1. zinc-blende SiC, arsenic substituting for carbon, 1E20 defects/cc, defect charge +1, free-carrier scattering off: HSE06 (partly with r2SCAN force constants) + T-matrix and Boltzmann transport (remark: the same calculation in r2SCAN missed its lab check on dopants that give free carriers; the defect's scattering is probably a little low; may not be converged in the phonon mesh) reduction of the lattice thermal conductivity at 300 K 58 %, added thermal resistivity at 300 K 2.5 m K/kW
2. corundum-type Ga₂O₃, titanium substituting for gallium, defect charge +1, conc. 1E20 cm-3, w/o free-carrier scattering, directional avg.: r2SCAN + T-matrix and Boltzmann transport (remark: this method missed its lab check on dopants that give free carriers; the defect's scattering is probably a little low) reduction of the lattice thermal conductivity at 300 K 3.3 %, added thermal resistivity at 300 K 2.1 m K/kW